Formula & System & Functional & Remark & Result \\
\hline
bare (110) face of tungsten & reaction [C5H4N]* + Mo(PhEt)2 → [C5H4N]Mo(PhEt)* + PhEt (Mo(PhEt)2 = bis(ethylbenzene)molybdenum) at a full inhibitor layer of pyridine (bound by pyridine → C5H4N* + ½ H2; 4.7 per nm²), less one molecule per cell,, 1.48 nm² cell, gas at 10 Pa & transition-state theory on rev-vdW-DF2//r²SCAN+rVV10 & not checked against measurements; a spectator ligand has slipped on or left its metal; a structure isn't fully relaxed; from a constrained structure, not a true saddle; the top may be a constrained point on the way into the layer; with estimated vibrations & log10 of the net rate per site in s⁻¹ at 150 °C, ignoring competing reactions -22.2; log10 of the net rate per site in s⁻¹ at 250 °C, ignoring competing reactions -18.6; log10 of the net rate per site in s⁻¹ at 350 °C, ignoring competing reactions -16.0 \\
a-SiO$_{2}$ (4.1 OH/nm²) & reaction [C2H3O2]* + Ru(chd)(CO)3 → [C2H3O2]Ru(chd)(CO)2* + CO (Ru(chd)(CO)3 = tricarbonyl(1,3-cyclohexadiene)ruthenium) at a full inhibitor layer of acetic acid (bound by AcOH + OH* → C2H3O2* + H2O; 3.4 per nm²), 1.45 nm² cell, gas at 10 Pa & transition-state theory on r²SCAN+rVV10 & not checked against measurements; from a constrained structure, not a true saddle; one patch of a glass that a learned potential made; the slab has a lower form; with estimated vibrations & log10 of the net rate per site in s⁻¹ at 150 °C, ignoring competing reactions -13.0; log10 of the net rate per site in s⁻¹ at 250 °C, ignoring competing reactions -10.6; log10 of the net rate per site in s⁻¹ at 350 °C, ignoring competing reactions -8.9 \\
amorphous HfO2 with 6.7 OH per nm² & reaction [C4H10O3P]H* + Hf(NMe2)4 → [C4H10O3P]Hf(NMe2)3* + HNMe2 (Hf(NMe2)4 = tetrakis(dimethylamido)hafnium) at a full inhibitor layer of butylphosphonic acid (bound by BuPO3H2 + OH* → PC4H10O3* + H2O; 3.3 per nm²), 1.19 nm² cell, gas at 10 Pa & transition-state theory on optB88-vdW//r²SCAN+rVV10 & not checked against measurements; from a constrained structure, not a true saddle; one patch of a glass that a learned potential made; the separated products may be too high; the top may be a constrained point on the way into the layer; with estimated vibrations & log10 of the net rate per site in s⁻¹ at 150 °C, ignoring competing reactions -1.0; log10 of the net rate per site in s⁻¹ at 250 °C, ignoring competing reactions -2.3; log10 of the net rate per site in s⁻¹ at 350 °C, ignoring competing reactions -3.1 \\
bare (0001) face of ruthenium & reaction EtI → I* + C2H5* (EtI = iodoethane), 1.01 nm² cell, gas at 10 Pa & transition-state theory on optB88-vdW//r²SCAN+rVV10 & r2SCAN+rVV10 missed its lab check on sticking probabilities; its electronic state is in doubt; with estimated vibrations & log10 of the net rate per site in s⁻¹ at 150 °C, ignoring competing reactions 4.3; log10 of the net rate per site in s⁻¹ at 250 °C, ignoring competing reactions 4.3; log10 of the net rate per site in s⁻¹ at 350 °C, ignoring competing reactions 4.2; log10 of the net rate per site in s⁻¹ at 450 °C, ignoring competing reactions 4.2 \\
NH$_{2}$/NH-terminated amorphous Si$_{3}$N$_{4}$ (4.3 NH$_{2}$/nm², 4.3 NH/nm²) & reaction N-H* + Hf(NMe2)4 → N-Hf(NMe2)3* + HNMe2 (Hf(NMe2)4 = tetrakis(dimethylamido)hafnium) at a full inhibitor layer of methanesulfonic acid (bound by MeSO3H + NH2* → CH3SO3* + NH3; 3.4 per nm²), 1.16 nm² cell, gas at 10 Pa & transition-state theory on rev-vdW-DF2//r²SCAN+rVV10 & not checked against measurements; its edge-sharing tetrahedra may be unusually reactive; one patch of a glass that a learned potential made; the slab has a lower form; with estimated vibrations & log10 of the net rate per site in s⁻¹ at 150 °C, ignoring competing reactions -28.5; log10 of the net rate per site in s⁻¹ at 250 °C, ignoring competing reactions -24.2; log10 of the net rate per site in s⁻¹ at 350 °C, ignoring competing reactions -21.3 \\
a-Al$_{2}$O$_{3}$ (7.2 OH/nm²) & reaction Mo(CO)6 → Mo(CO)5* + CO at a full inhibitor layer of butyltrihydroxysilane (bound by Si(nBu)(OH)3 + OH* → SiC4H11O3* + H2O; 3.6 per nm²), less one molecule per cell,, 1.11 nm² cell, gas at 10 Pa & transition-state theory on HSE06-D3(BJ)//r²SCAN+rVV10 & not checked against measurements; one patch of a glass that a learned potential made; the slab has a lower form; with estimated vibrations & log10 of the net rate per site in s⁻¹ at 150 °C, ignoring competing reactions -22.2; log10 of the net rate per site in s⁻¹ at 250 °C, ignoring competing reactions -17.9; log10 of the net rate per site in s⁻¹ at 350 °C, ignoring competing reactions -15.0 \\
clean (100) surface of TiN & reaction MoO2Cl2 → MoO2Cl* + Cl* at a full inhibitor layer of ethanethiol (bound by EtSH → C2H5S* + ½ H2; 5.0 per nm²), 1.78 nm² cell, gas at 10 Pa & transition-state theory on rev-vdW-DF2//r²SCAN+rVV10 & not checked against measurements; from a constrained structure, not a true saddle; other bonds change too; the product can fall back, so it assumes a further step that takes 1 s; with estimated vibrations & log10 of the net rate per site in s⁻¹ at 250 °C, ignoring competing reactions -0.9; log10 of the net rate per site in s⁻¹ at 400 °C, ignoring competing reactions -3.9; log10 of the net rate per site in s⁻¹ at 550 °C, ignoring competing reactions -5.7 \\
a-TiO$_{2}$ (4.1 OH/nm²) & reaction O-H* + TiCl4 → O-TiCl3* + HCl at a full inhibitor layer of aniline (bound by aniline + OH* → C6H6N* + H2O; 2.7 per nm²), less one molecule per cell,, 1.46 nm² cell, gas at 10 Pa & transition-state theory on HSE06-D3(BJ)//r²SCAN+rVV10 & not checked against measurements; one patch of a glass that a learned potential made; with estimated vibrations & log10 of the net rate per site in s⁻¹ at 150 °C, ignoring competing reactions -0.4; log10 of the net rate per site in s⁻¹ at 250 °C, ignoring competing reactions 2.1; log10 of the net rate per site in s⁻¹ at 350 °C, ignoring competing reactions 3.7 \\